Compound  Space group  System  Functional  Remark  Result
polar orthorhombic (Pca21) HfO2 with Sc on 6.25% of the cation sites and V on 6.25% of the cation sites  -  stress-free, one quasi-random Hf28Sc2V2O64 cell  r2SCAN+rVV10  -  density 9.761 g/cm³; effective polar phonon frequency 259 cm-1
Lu-doped tetragonal (P42/nmc) HfO2 with Lu on 6.25% of cation sites and compensating vacancies on 1.56% of O sites  -  in-plane cell vectors of the polar phase's (001) plane scaled by -2% biaxial strain, own orientation of lowest energy, one special quasi-random Hf30Lu2O63 cell  r2SCAN+rVV10  -  density 10.790 g/cm³; effective polar phonon frequency 217 cm-1
polar orthorhombic (Pca21) Hf0.5Zr0.5O2 with Al on 3.12% of the cation sites and H on 1.56% of the anion sites  -  stress-free, one quasi-random Zr16Hf15AlO63H cell  r2SCAN+rVV10  -  density 8.068 g/cm³; effective polar phonon frequency 313 cm-1
AlIr  Pm-3m  randomly distributed substitutional W on Ir sites, defect-to-lattice-site ratio 2.8:100, corresponding to 6% of the iridium positions  GGA-PBEsol  -  density 13.5 g/cm³; volume change from the perfect crystal with as many sites (uncertain by 0.5 points or more) 0.6 %
monoclinic (P21/c) Hf0.5Zr0.5O2 with Si on 6.25% of the cation sites and Ce on 6.25% of the cation sites  -  stress-free, one quasi-random Hf14Zr14Si2Ce2O64 cell  r2SCAN+rVV10  the monoclinic phase is strongly distorted  density 7.609 g/cm³; effective polar phonon frequency 338 cm-1
TiSi2  Fddd  randomly placed In atoms on Si sites, 11.9 per 100 lattice sites, or 18% of the Si sites  GGA-PBEsol  -  density 4.95 g/cm³; volume change from the perfect crystal with as many sites (uncertain by 0.5 points or more) 9.7 %
Mo  Im-3m  randomly placed Ir atoms on Mo sites, 12.0 per 100 lattice sites  GGA-PBEsol  -  density 11.8 g/cm³; volume change from the perfect crystal with as many sites (uncertain by 0.5 points or more) -0.7 %
CuAl2  I4/mcm  randomly placed Nb atoms on Al sites, 2.9 per 100 lattice sites, or 4% of the Al sites  GGA-PBEsol  many defects may have changed form on relaxing  density 4.71 g/cm³; volume change from the perfect crystal with as many sites (uncertain by 0.5 points or more) 0.0 %